DFT results

Task: estimate the r2SCAN meta-GGA result for orthorhombic CdHgTe₂ [Pmn2₁, orthorhombic].
Answer: energy of mixing from CdTe and HgTe in the P42/mnm structure 3.513 meV/atom